First-principles data

Formula & Symmetry & System & Theory & Calculated band gap [eV] \\
\hline
LuNaPoTe & No. 156 & SL with (m, n) = (3, 3) & DD-r2SCANH & 1.9 \\